First-principles data

crystal & symmetry & system & theory & volume [Å³ per atom] \\
\hline
Al2Cu2Pd2Au3 & P3m1 & +0.75% strain applied along the [0001] axis & EAM (force field) & 15.6 \\